Ba2CaV2O8 in R-3m, no. 166 by r2SCAN shifted to the HSE06 gap => refractive index at long wavelengths 1.96, electronic permittivity 3.85, refractive index at 589 nm 2.00, birefringence at long wavelengths 0.040, birefringence at 589 nm 0.042, Abbe number 33
Ag3AuO2 in R-3m, no. 166 by r2SCAN shifted to the HSE06 gap => refractive index at long wavelengths 2.51, electronic permittivity 6.31, refractive index at 589 nm 2.68, birefringence at long wavelengths 0.093, birefringence at 589 nm 0.024, onset of direct absorption at 1 per μm 1.62 eV
CsRbAgCl3 in P21/m by r2SCAN+rVV10 shifted to the HSE06 gap => refractive index at long wavelengths 1.62, electronic permittivity 2.62, refractive index at 589 nm 1.64, birefringence at long wavelengths 0.016, birefringence at 589 nm 0.019, Abbe number 38
Pt2TiS6 in C2/m, no. 12 by r2SCAN+rVV10 shifted to the HSE06 gap => refractive index at long wavelengths 3.38, electronic permittivity 11.5, refractive index at 589 nm 3.63, birefringence at long wavelengths 0.789, birefringence at 589 nm 1.786, onset of direct absorption at 1 per μm 1.66 eV
SrLaFeTiO6 in F-43m by r2SCAN+U shifted to the HSE06 gap => refractive index at long wavelengths 2.23, electronic permittivity 4.96, refractive index at 589 nm 2.31, Abbe number 20, onset of direct absorption at 1 per μm 3.51 eV, theoretical onset above band gap 0.11 eV
SnP4O12 in Pbcn, no. 60 by r2SCAN shifted to the HSE06 gap => refractive index at long wavelengths 1.56, electronic permittivity 2.44, refractive index at 589 nm 1.57, birefringence at long wavelengths 0.026, birefringence at 589 nm 0.027, Abbe number 70
Cs2MgCdAs2 in P-4m2, no. 115 by r2SCAN+rVV10 shifted to the HSE06 gap => refractive index at long wavelengths 2.75, electronic permittivity 7.58, refractive index at 589 nm 3.18, birefringence at long wavelengths 0.145, birefringence at 589 nm 0.197, onset of direct absorption at 1 per μm 1.42 eV
Mg3PN in Pm-3m, no. 221 by r2SCAN shifted to the HSE06 gap => refractive index at long wavelengths 2.77, electronic permittivity 7.65, refractive index at 589 nm 3.04, onset of direct absorption at 1 per μm 2.52 eV, theoretical onset above band gap 0.02 eV, onset of direct absorption at 10 per μm 3.12 eV
CuScTe2 in C2/m, no. 12 by r2SCAN+rVV10 shifted to the HSE06 gap => refractive index at long wavelengths 3.55, electronic permittivity 12.6, refractive index at 589 nm 4.08, birefringence at long wavelengths 0.085, birefringence at 589 nm 0.884, onset of direct absorption at 1 per μm 1.26 eV
SrTi(AsO4)2 in P-3, no. 147 by r2SCAN shifted to the HSE06 gap => refractive index at long wavelengths 1.87, electronic permittivity 3.51, refractive index at 589 nm 1.91, birefringence at long wavelengths 0.021, birefringence at 589 nm 0.021, Abbe number 29
KLiNbBr6 in C2/c, no. 15 by r2SCAN+rVV10 shifted to the HSE06 gap => refractive index at long wavelengths 1.95, electronic permittivity 3.79, refractive index at 589 nm 1.93, birefringence at long wavelengths 0.037, birefringence at 589 nm 0.035, onset of direct absorption at 1 per μm 1.50 eV
HgCrSeO6 in C2, no. 5 by r2SCAN shifted to the HSE06 gap => refractive index at long wavelengths 2.31, electronic permittivity 5.36, refractive index at 589 nm 2.52, birefringence at long wavelengths 0.246, birefringence at 589 nm 0.354, onset of direct absorption at 1 per μm 2.39 eV
RbGaPaBr6 in P-31c, no. 163 by r2SCAN+rVV10 shifted to the HSE06 gap => refractive index at long wavelengths 1.76, electronic permittivity 3.09, refractive index at 589 nm 1.79, birefringence at long wavelengths 0.050, birefringence at 589 nm 0.057, Abbe number 32
FeOF in P21/c, no. 14 by r2SCAN+U shifted to the HSE06 gap => refractive index at long wavelengths 1.98, electronic permittivity 3.92, refractive index at 589 nm 2.06, birefringence at long wavelengths 0.135, birefringence at 589 nm 0.169, Abbe number 16
Tl2PtAs2S6 in P-3, no. 147 by r2SCAN+rVV10 shifted to the HSE06 gap => refractive index at long wavelengths 3.05, electronic permittivity 9.29, refractive index at 589 nm 4.04, birefringence at long wavelengths 0.070, birefringence at 589 nm 0.521, onset of direct absorption at 1 per μm 1.95 eV
Ag2MgCoF6 in P21/c by r2SCAN+U shifted to the HSE06 gap => refractive index at long wavelengths 1.63, electronic permittivity 2.64, refractive index at 589 nm 1.64, birefringence at long wavelengths 0.002, birefringence at 589 nm 0.002, Abbe number 48
C10H10O4S2 in P-1, no. 2 by r2SCAN+rVV10 shifted to the HSE06 gap => refractive index at long wavelengths 1.84, electronic permittivity 3.39, refractive index at 589 nm 1.89, birefringence at long wavelengths 0.447, birefringence at 589 nm 0.510, Abbe number 20
Cs3Cd2GeCl9 in P-3m1, no. 164 by r2SCAN+rVV10 shifted to the HSE06 gap => refractive index at long wavelengths 1.92, electronic permittivity 3.69, refractive index at 589 nm 2.00, birefringence at long wavelengths 0.001, birefringence at 589 nm 0.000, onset of direct absorption at 1 per μm 3.59 eV
C18H12N2O2 in P-1, no. 2 by r2SCAN+rVV10 shifted to the HSE06 gap => refractive index at long wavelengths 2.11, electronic permittivity 4.46, refractive index at 589 nm 2.78, birefringence at long wavelengths 1.024, birefringence at 589 nm 2.461, onset of direct absorption at 1 per μm 1.82 eV
K3V5S10 in P1, no. 1 by r2SCAN shifted to the HSE06 gap => refractive index at long wavelengths 3.30, electronic permittivity 10.9, refractive index at 589 nm 1.97, birefringence at long wavelengths 1.304, birefringence at 589 nm 0.582, onset of direct absorption at 1 per μm 0.83 eV
Li7SbO6 in P1 by r2SCAN shifted to the HSE06 gap => refractive index at long wavelengths 1.71, electronic permittivity 2.91, refractive index at 589 nm 1.73, birefringence at long wavelengths 0.012, birefringence at 589 nm 0.013, Abbe number 52
Tl5At2F3 in C2/m by r2SCAN shifted to the HSE06 gap+SOC => refractive index at long wavelengths 2.65, electronic permittivity 7.05, refractive index at 589 nm 3.37, birefringence at long wavelengths 0.180, birefringence at 589 nm 0.419, onset of direct absorption at 1 per μm 2.14 eV
C13H11Cl2CuN3OS in P-1, no. 2 by r2SCAN+rVV10 shifted to the HSE06 gap => refractive index at long wavelengths 1.86, electronic permittivity 3.46, refractive index at 589 nm 1.95, birefringence at long wavelengths 0.286, birefringence at 589 nm 0.329, onset of direct absorption at 1 per μm 2.43 eV
C9H12N2O5 in P21, no. 4 by r2SCAN+rVV10 shifted to the HSE06 gap => refractive index at long wavelengths 1.74, electronic permittivity 3.03, refractive index at 589 nm 1.79, birefringence at long wavelengths 0.096, birefringence at 589 nm 0.095, Abbe number 19
K2NbBr4F2 in C2/m by r2SCAN+rVV10 shifted to the HSE06 gap => refractive index at long wavelengths 1.79, electronic permittivity 3.19, refractive index at 589 nm 1.83, birefringence at long wavelengths 0.152, birefringence at 589 nm 0.186, onset of direct absorption at 1 per μm 3.10 eV
KIn2AlCl6 in P-3m1 by r2SCAN+rVV10 shifted to the HSE06 gap => refractive index at long wavelengths 1.81, electronic permittivity 3.28, refractive index at 589 nm 1.87, birefringence at long wavelengths 0.035, birefringence at 589 nm 0.044, Abbe number 21
KSrTiF6 in Imma, no. 74 by r2SCAN+U shifted to the HSE06 gap => refractive index at long wavelengths 1.45, electronic permittivity 2.10, refractive index at 589 nm 1.46, birefringence at long wavelengths 0.034, birefringence at 589 nm 0.035, Abbe number 73
Tl3USn2Se6 in C2/m, no. 12 by r2SCAN+rVV10 shifted to the HSE06 gap => refractive index at long wavelengths 3.31, electronic permittivity 11.0, refractive index at 589 nm 3.81, birefringence at long wavelengths 0.160, birefringence at 589 nm 0.284, onset of direct absorption at 1 per μm 1.51 eV
Hg2OsCl8 in C2/m, no. 12 by r2SCAN+rVV10 shifted to the HSE06 gap => refractive index at long wavelengths 2.10, electronic permittivity 4.40, refractive index at 589 nm 2.27, birefringence at long wavelengths 0.348, birefringence at 589 nm 0.458, onset of direct absorption at 1 per μm 2.37 eV
Na2PuSe2S in C2/m by r2SCAN shifted to the HSE06 gap => refractive index at long wavelengths 2.54, electronic permittivity 6.47, refractive index at 589 nm 2.67, birefringence at long wavelengths 0.369, birefringence at 589 nm 0.177, onset of direct absorption at 1 per μm 1.50 eV
CaNiSi2O6 in C2/c, no. 15 by r2SCAN+U shifted to the HSE06 gap => refractive index at long wavelengths 1.72, electronic permittivity 2.95, refractive index at 589 nm 1.73, birefringence at long wavelengths 0.034, birefringence at 589 nm 0.035, Abbe number 66; vs measured: refractive index = 1.7362 (clinopyroxene, at 589 nm, least principal value)
YTeI in Pmmn, no. 59 by r2SCAN+rVV10 shifted to the HSE06 gap => refractive index at long wavelengths 2.46, electronic permittivity 6.07, refractive index at 589 nm 2.73, birefringence at long wavelengths 0.215, birefringence at 589 nm 0.391, onset of direct absorption at 1 per μm 2.77 eV